tetragonal Mg2Pd in I4/mmm / r2SCAN / ΔE_f -0.5 eV per atom
cubic La3TlC in Pm-3m / r²SCANh / ΔE_f -0.5 eV per atom
Hf2TcOs in Fm-3m / r2SCAN / ΔE_f -0.7 eV per atom
orthorhombic PbHo2S4 in Pnma / r²SCAN+rVV10 / ΔE_f -1.9 eV per atom
monoclinic Cu2ZrCl6 in C2 / r²SCAN+D4 / ΔE_f -1.5 eV per atom
cubic NiOsBe2 in Fm-3m / r2SCAN / ΔE_f -0.2 eV per atom
trigonal MoNiP8 in P-31c / PBEsol / ΔE_f -0.4 eV per atom
orthorhombic Na2AgP in Cmcm / r2SCAN / ΔE_f -0.4 eV per atom